1. polar orthorhombic (Pca21) HfO2 with Al on 3.12% of the cation sites and Nb on 3.12% of the cation sites, stress-free, one quasi-random Hf30AlNbO64 cell, single domain, axis 1 the long one and 3 along the polarization as counted from fluorite: DFT-LDA (remark: not checked against measurements) piezoelectric constant e33 -1.54 C/m², piezoelectric constant e31 -1.57 C/m², piezoelectric constant e32 -1.47 C/m², piezoelectric constant e15 -0.24 C/m², piezoelectric constant e24 0.73 C/m²
2. wurtzite Al0.83Sc0.17N with Y on 2.08% of the cation sites, stress-free, one quasi-random Al39Sc8YN48 cell, single domain: r²SCAN+rVV10 (remark: not checked against measurements) piezoelectric constant e33 1.95 C/m², piezoelectric constant e31 -0.68 C/m², piezoelectric constant e15 -0.32 C/m², piezoelectric constant e31,f of a clamped film -1.56 C/m²
3. boron-doped wurtzite AlN (20.8% of cation sites), cell and ions relaxed to zero stress, one Al$_{38}$B$_{10}$N$_{48}$ SQS cell, single ferroelectric domain: DFT-LDA (remark: not checked against measurements) piezoelectric constant e33 1.34 C/m², piezoelectric constant e31 -0.53 C/m², piezoelectric constant e15 -0.24 C/m², piezoelectric constant e31,f of a clamped film -0.94 C/m²
4. dysprosium-doped wurtzite GaN (16.7% of cation sites), cell and ions relaxed to zero stress, one Ga$_{40}$Dy$_{8}$N$_{48}$ SQS cell, single ferroelectric domain: DFT-LDA (remark: not checked against measurements) piezoelectric constant e33 1.32 C/m², piezoelectric constant e31 -0.58 C/m², piezoelectric constant e15 -0.35 C/m², piezoelectric constant e31,f of a clamped film -1.12 C/m²
5. HfO$_{2}$:Al (Pca2₁, 6.25% cation-site substitution, 1.56% of O sites vacant for charge balance), (111) film, -1% biaxial strain, Hf$_{30}$Al$_{2}$O$_{63}$ SQS cell, single domain, axis 1 = long axis, axis 3 ∥ P (fluorite reference): DFT (PBEsol) (remark: not checked against measurements) piezoelectric constant e33 -1.45 C/m², piezoelectric constant e31 -1.21 C/m², piezoelectric constant e32 -1.59 C/m², piezoelectric constant e15 -0.21 C/m², piezoelectric constant e24 0.86 C/m²
6. polar orthorhombic (Pca21) HfO2 with uncompensated vacancies on 1.56% of the O sites, (111) film at -2% biaxial strain, Hf32O63 cell, single domain, axis 1 the long one and 3 along the polarization as counted from fluorite: DFT-LDA (remark: not checked against measurements) piezoelectric constant e33 -2.03 C/m², piezoelectric constant e31 -0.98 C/m², piezoelectric constant e32 -1.47 C/m², piezoelectric constant e15 -0.07 C/m², piezoelectric constant e24 0.76 C/m²
7. Hf$_{0.5}$Zr$_{0.5}$O$_{2}$:Gd (Pca2₁, 6.25% cation-site substitution, 1.56% of O sites vacant for charge balance), (001) film, +1% biaxial strain, Hf$_{15}$Zr$_{15}$Gd$_{2}$O$_{63}$ SQS cell, single domain, axis 1 = long axis, axis 3 ∥ P (fluorite reference): DFT (PBEsol) (remark: not checked against measurements) piezoelectric constant e33 -1.66 C/m², piezoelectric constant e31 -1.83 C/m², piezoelectric constant e32 -1.62 C/m², piezoelectric constant e15 -0.34 C/m², piezoelectric constant e24 0.61 C/m²
8. wurtzite AlN with 25% Mg and 25% Ti on the cation sublattice, cell and ions relaxed to zero stress, one Al$_{24}$Mg$_{12}$Ti$_{12}$N$_{48}$ SQS cell, single ferroelectric domain: r²SCAN+rVV10 (remark: not checked against measurements) piezoelectric constant e33 2.08 C/m², piezoelectric constant e31 -0.58 C/m², piezoelectric constant e15 -0.19 C/m², piezoelectric constant e31,f of a clamped film -1.82 C/m²
9. ZrO$_{2}$:Yb (Pca2₁, 18.8% cation-site substitution, 4.69% of O sites vacant for charge balance), σ = 0, Zr$_{26}$Yb$_{6}$O$_{61}$ SQS (one configuration), monodomain, direction 1 = longest axis, direction 3 = +P defined from the fluorite structure: HSE06 hybrid DFT (remark: not checked against measurements; the polar phase is strongly distorted; functionals disagree widely) piezoelectric constant e33 0.31 C/m²
10. cerium-doped Hf$_{0.25}$Zr$_{0.75}$O$_{2}$ in the polar Pca2_1 phase, Ce on 6.25% of cation sites, σ = 0, Zr$_{23}$Hf$_{7}$Ce$_{2}$O$_{64}$ SQS (one configuration), monodomain, direction 1 = longest axis, direction 3 = +P defined from the fluorite structure: DFT-LDA (remark: not checked against measurements) piezoelectric constant e33 -1.82 C/m², piezoelectric constant e31 -1.15 C/m², piezoelectric constant e32 -1.64 C/m², piezoelectric constant e15 -0.13 C/m², piezoelectric constant e24 0.76 C/m²
11. polar orthorhombic (Pca21) HfO2 with Al on 12.5% of the cation sites and compensating vacancies on 3.12% of the O sites, (001) film at +2% biaxial strain, one quasi-random Hf28Al4O62 cell, single domain, axis 1 the long one and 3 along the polarization as counted from fluorite: r²SCAN+rVV10 (remark: not checked against measurements; a more distorted form of the stress-free polar phase is lower) piezoelectric constant e33 -2.68 C/m², piezoelectric constant e31 -3.01 C/m², piezoelectric constant e32 -1.31 C/m², piezoelectric constant e15 -0.23 C/m², piezoelectric constant e24 0.37 C/m²
12. wurtzite GaN, stress-free, single domain: HSE06 hybrid DFT (remark: not checked against measurements) piezoelectric constant e33 0.77 C/m², piezoelectric constant e31 -0.42 C/m², piezoelectric constant e15 -0.30 C/m², piezoelectric constant e31,f of a clamped film -0.61 C/m²
13. Hf$_{0.5}$Zr$_{0.5}$O$_{2}$:Dy (Pca2₁, 12.5% cation-site substitution, 3.12% of O sites vacant for charge balance), σ = 0, Hf$_{14}$Zr$_{14}$Dy$_{4}$O$_{62}$ SQS (one configuration), monodomain, direction 1 = longest axis, direction 3 = +P defined from the fluorite structure: DFT (PBEsol) (remark: not checked against measurements; functionals disagree widely) piezoelectric constant e33 -0.65 C/m²
14. wurtzite AlN with 8.33% Zn and 8.33% Zr on the cation sublattice, (0001)-oriented film at -1% biaxial strain, single Al$_{40}$Zn$_{4}$Zr$_{4}$N$_{48}$ special quasirandom structure, monodomain: DFT-LDA (remark: not checked against measurements) piezoelectric constant e33 1.73 C/m², piezoelectric constant e31 -0.79 C/m², piezoelectric constant e15 -0.45 C/m², piezoelectric constant e31,f of a clamped film -1.43 C/m²
15. wurtzite GaN alloyed with Sc at 33.3% of cation sites, where Sc-containing and Sc-free basal cation planes alternate, single-domain configuration, supercell of Ga$_{32}$Sc$_{16}$N$_{48}$, σ$_{ij}$ = 0 for all components: r2SCAN meta-GGA (remark: not checked against measurements) piezoelectric constant e33 1.22 C/m², piezoelectric constant e31 -0.40 C/m², piezoelectric constant e15 -0.28 C/m², piezoelectric constant e31,f of a clamped film -0.94 C/m²
16. boron-doped wurtzite GaN (16.7% of cation sites), (0001)-oriented film at -2% biaxial strain, single Ga$_{40}$B$_{8}$N$_{48}$ special quasirandom structure, monodomain: DFT (PBEsol) (remark: not checked against measurements) piezoelectric constant e33 -0.16 C/m², piezoelectric constant e31 -0.63 C/m², piezoelectric constant e15 -0.37 C/m², piezoelectric constant e31,f of a clamped film -0.59 C/m²
17. wurtzite GaN with 12.5% Zn and 12.5% Ti on the cation sublattice, cell and ions relaxed to zero stress, one Ga$_{36}$Zn$_{6}$Ti$_{6}$N$_{48}$ SQS cell, single ferroelectric domain: r2SCAN meta-GGA (remark: not checked against measurements) piezoelectric constant e33 0.90 C/m², piezoelectric constant e31 -0.41 C/m², piezoelectric constant e15 -0.21 C/m², piezoelectric constant e31,f of a clamped film -0.70 C/m²
18. wurtzite GaN with Er on 4.17% of the cation sites, stress-free, one quasi-random Ga46Er2N48 cell, single domain: DFT (PBEsol) (remark: not checked against measurements) piezoelectric constant e33 0.85 C/m², piezoelectric constant e31 -0.44 C/m², piezoelectric constant e15 -0.30 C/m², piezoelectric constant e31,f of a clamped film -0.68 C/m²
19. Hf$_{0.5}$Zr$_{0.5}$O$_{2}$ in the polar orthorhombic Pca2_1 structure with V replacing 12.5% of the cations and 3.12% of the cation sites left empty for charge compensation, σ = 0, Zr$_{14}$Hf$_{13}$V$_{4}$O$_{64}$ SQS (one configuration), monodomain, direction 1 = longest axis, direction 3 = +P defined from the fluorite structure: DFT-LDA (remark: not checked against measurements) piezoelectric constant e33 -2.03 C/m², piezoelectric constant e31 -3.09 C/m², piezoelectric constant e32 -2.74 C/m², piezoelectric constant e15 -0.40 C/m², piezoelectric constant e24 0.16 C/m²
20. polar orthorhombic (Pca21) HfO2 with Si on 3.12% of the cation sites, stress-free, one quasi-random Hf31SiO64 cell, single domain, axis 1 the long one and 3 along the polarization as counted from fluorite: DFT (PBEsol) (remark: not checked against measurements) piezoelectric constant e33 -1.47 C/m², piezoelectric constant e31 -1.99 C/m², piezoelectric constant e32 -1.50 C/m², piezoelectric constant e15 -0.41 C/m², piezoelectric constant e24 0.81 C/m²
21. polar orthorhombic (Pca21) ZrO2 with Ge on 6.25% of the cation sites, with the dopants filling adjacent cation planes in turn, normal to the polar phase's b axis, stress-free, Zr30Ge2O64 cell, single domain, axis 1 the long one and 3 along the polarization as counted from fluorite: DFT-LDA (remark: not checked against measurements) piezoelectric constant e33 -2.25 C/m², piezoelectric constant e31 -1.24 C/m², piezoelectric constant e32 -2.11 C/m², piezoelectric constant e15 -0.27 C/m², piezoelectric constant e24 0.96 C/m²
22. wurtzite GaN with 16.7% Ca and 16.7% Hf on the cation sublattice, cell and ions relaxed to zero stress, one Ga$_{32}$Ca$_{8}$Hf$_{8}$N$_{48}$ SQS cell, single ferroelectric domain: HSE06 hybrid DFT (remark: not checked against measurements) piezoelectric constant e33 1.28 C/m², piezoelectric constant e31 -0.59 C/m², piezoelectric constant e15 -0.27 C/m², piezoelectric constant e31,f of a clamped film -1.21 C/m²
23. HfO$_{2}$:Dy (Pca2₁, 6.25% cation-site substitution, 1.56% of O sites vacant for charge balance), σ = 0, Hf$_{30}$Dy$_{2}$O$_{63}$ SQS (one configuration), monodomain, direction 1 = longest axis, direction 3 = +P defined from the fluorite structure: r2SCAN meta-GGA (remark: not checked against measurements) piezoelectric constant e33 -1.24 C/m², piezoelectric constant e31 -1.63 C/m², piezoelectric constant e32 -1.41 C/m², piezoelectric constant e15 -0.26 C/m², piezoelectric constant e24 0.59 C/m²
24. wurtzite AlN:Sc with 50% cation substitution and Sc columns running along the c axis, single-domain configuration, supercell of Al$_{24}$Sc$_{24}$N$_{48}$, σ$_{ij}$ = 0 for all components: DFT-LDA (remark: functionals disagree widely) piezoelectric constant e33 5.08 C/m²